DFT results

Crystal, Case, Theory, "Distance from the Sn atom to its nearest neighbour, Ga (charge 0) [Å]", Displacement of the Sn atom from the lattice site (charge 0) [Å]
GaP, Sn substituting for P, r2SCAN meta-GGA, 2.50, 0.03